## ZnNH (space group Pmn21, orthorhombic)
the Wannier-Mott model (on r2SCAN's masses and permittivity) results
remark: by the Wannier-Mott model
calculated excitonic binding energy entering the optical bandgap: 0.09 eV

## InBr (space group Cmcm)
the Wannier-Mott model (on r2SCAN's masses and permittivity) results
calculated excitonic binding energy entering the optical bandgap: 0.03 eV

## ZrSeS (space group P3m1, trigonal)
the Wannier-Mott model (on r2SCAN's masses and permittivity) results
remark: by the Wannier-Mott model
calculated excitonic binding energy entering the optical bandgap: 0.05 eV

## CaGe2O5 (space group P-1, triclinic)
the Wannier-Mott model (on r2SCAN's masses and permittivity) results
remark: by the Wannier-Mott model
calculated excitonic binding energy entering the optical bandgap: 0.34 eV

## Tl3BSe3 (space group P21/m)
the Wannier-Mott model (on r2SCAN's masses and permittivity) results
remark: by the Wannier-Mott model
calculated excitonic binding energy entering the optical bandgap: 0.06 eV

## Th2O3Se (space group P4/nmm, tetragonal)
the Wannier-Mott model (on r2SCAN's masses and permittivity) results
remark: by the Wannier-Mott model
calculated excitonic binding energy entering the optical bandgap: 0.10 eV

## LaNb3O6 (space group P-62m, hexagonal)
the Wannier-Mott model (on r2SCAN's masses and permittivity) results
remark: by the Wannier-Mott model
calculated excitonic binding energy entering the optical bandgap: 0.10 eV

## Rb2Sn2O3 (space group I213, cubic)
the Wannier-Mott model (on r2SCAN's masses and permittivity) results
remark: by the Wannier-Mott model
calculated excitonic binding energy entering the optical bandgap: 0.13 eV